Formula	Symmetry	Case	Method	Shortest interatomic distance [Å]
monoclinic MoSi$_2$O$_6$	C2/c	-	HSE	1.595
monoclinic IrInO$_4$	P2/c	-	r²SCAN	1.910
KTlS	P21/m	-	HSE	2.785
monoclinic zinc tungstate	P2$_1$/c	-	r²SCAN	1.857
monoclinic Ba$_2$Cu$_2$Cd$_2$S$_5$	C2/m	-	HSE	2.299
monoclinic Ca$_4$PdIn	C2/c	-	r²SCAN	2.991
monoclinic V$_4$Mo$_5$	C2/m	-	r²SCAN	2.628
monoclinic CdZn$_2$Se$_3$	Cc	-	HSE	2.462
Fe2Pd5	C2/c	-	GGA-PBEsol	2.603
monoclinic LiAlSi$_2$O$_6$	C2/c	-	HSE	1.588
monoclinic MgSnZn$_2$O$_4$	Cm	-	r²SCAN	1.968
KBiO2	C2/c	-	HSE	2.069
monoclinic ordered Cs$_{0.5}$Rb$_{0.5}$BiS$_2$	C2	-	r²SCAN	2.539
monoclinic K$_2$TiBr$_4$I$_2$	C2/m	-	HSE	2.497
monoclinic BaInGa$_2$Ge	C2	-	GGA-PBEsol	2.538
monoclinic Pt$_5$PdCu$_6$	P2/m	-	r²SCAN	2.619
M-yttrium tantalate	C2/c	-	HSE	1.858
tetragonal magnesium cyanamide	I$\bar{4}$2d	(110) facet, d$_{slab}$ = 15.8 Å	HSE	1.186
monoclinic silver antimony sulfide	P2/c	-	HSE	2.443
monoclinic YWN$_3$	C2/c	-	r²SCAN	1.786
SnGeO4	C2/m	-	HSE	1.846
monoclinic Sr$_2$N$_2$Cl	C2/c	-	r²SCAN	1.314
CaBiO2Cl	P21/m	-	HSE	2.068
ZrTiO4	C2/m	-	r²SCAN	1.885
monoclinic BaPd$_8$P$_2$	C2/m	-	r²SCAN	2.256
monoclinic ordered In$_{0.25}$Al$_{0.75}$Sb	Cm	-	HSE	2.649
monoclinic Ga$_3$NAsSb	Cm	-	r²SCAN	1.953
La4AuBr5	C2/m	-	r²SCAN	2.964
Hf2PtGa2	C2/m	-	r²SCAN	2.486
Pb5S3Se2	C2/m	-	HSE	2.976
monoclinic Ba$_2$Ag$_2$Sn	C2/c	-	r²SCAN	2.858
wolframite-type MgWO4	P2/c	-	GGA-PBEsol	1.804